Formula, Symmetry, System, Functional, Remark, Result, experiment
Pb2ScNbO6, "Pmm2, #25", -, LDA, -, density 8.128 g/cm³; mean distance to the nearest neighbour 2.029 Å; lattice constant a 3.977 Å; lattice constant b 8.003 Å; lattice constant c 4.160 Å; mean distance from the Sc site to its 5 nearest neighbours 2.043 Å, -
MoReSe4, "Cm, #8", -, rev-vdW-DF2, -, density 8.139 g/cm³; mean distance to the nearest neighbour 2.523 Å; lattice constant a 13.23 Å; lattice constant b 3.255 Å; lattice constant c 5.730 Å; β of the conventional cell 98.64 °, -
Pb2HfTiO6, "R3m, #160", -, PBE, -, density 8.974 g/cm³; mean distance to the nearest neighbour 2.073 Å; lattice constant a 5.750 Å; lattice constant c 14.28 Å; mean distance from the Hf site to its 6 nearest neighbours 2.101 Å, -
MgZnSn2H6, "Amm2, #38", -, rev-vdW-DF2, -, density 3.064 g/cm³; mean distance to the nearest neighbour 1.673 Å; lattice constant a 6.504 Å; lattice constant b 3.022 Å; lattice constant c 18.37 Å; mean distance from the Zn site to its 4 nearest neighbours 2.292 Å, -
cubic perovskite BaTiO3, -, -2.4% uniaxial strain along [110], r2SCAN, -, density 6.157 g/cm³; mean distance to the nearest neighbour 2.140 Å; shortest distance from Ba to its first shell of neighbours 2.756 Å; longest distance from Ba to its first shell of neighbours 2.834 Å; mean transverse strain 0.566 %, "unstrained BaTiO3 (cubic, Pm-3m): density 6.02 g/cm³"
beta-HgS, "F-43m, #216", -, LDA, doubtful, density 7.824 g/cm³, "density 7.73 g/cm³ (cubic, black, 293 K)"
AlN, "F-43m, #216", at 3 GPa, PBE, -, density 3.238 g/cm³; mean distance to the nearest neighbour 1.897 Å; shortest distance from Al to another atom 1.897 Å, "AlN (wurtzite, P63mc) at ambient pressure: density 3.26 g/cm³ (300 K)"
CoAgSi2, "Pmn21, #31", -, PBE, -, density 6.098 g/cm³; mean distance to the nearest neighbour 2.348 Å; lattice constant a 2.859 Å; lattice constant b 6.497 Å; lattice constant c 6.538 Å; mean distance from the Si site to its first shell of neighbours 2.264 Å, -
Hf3MoN4, "Cmmm, #65", -, PBEsol, -, density 12.93 g/cm³; mean distance to the nearest neighbour 2.209 Å; lattice constant a 6.272 Å; lattice constant b 8.910 Å; lattice constant c 3.160 Å; mean distance from the Mo site to its 6 nearest neighbours 2.255 Å, -
InY3Al2N6, P3m1, -, PBEsol, -, density 4.814 g/cm³; mean distance to the nearest neighbour 2.066 Å; lattice constant a 3.461 Å; lattice constant c 17.27 Å; mean distance from the Y site to its 4 nearest neighbours 2.205 Å, -
BiGe2GaSe5, "P3m1, #156", -, rVV10, -, density 6.012 g/cm³; mean distance to the nearest neighbour 2.795 Å; lattice constant a 4.034 Å; lattice constant c 16.05 Å; mean distance from the Bi site to its 6 nearest neighbours 2.998 Å, -
tetragonal SrSnO3, -, -, PBE, -, density 6.159 g/cm³; mean distance to the nearest neighbour 2.186 Å; lattice constant a 5.735 Å; mean distance from the Sn site to its 6 nearest neighbours 2.082 Å, "SrSnO3 (orthorhombic, Pnma): density 6.56 g/cm³ (powder, X-ray density)"